First-principles data

We ran r2SCAN+rVV10 on silver antimony sulfide in R3̄, no. 148 and found that its formation enthalpy is -0.24 eV per atom. Experimentally, AgSbS2 (phase not stated) has a formation enthalpy of -103 kJ/mol, or -0.267 eV/atom (298 K, EMF).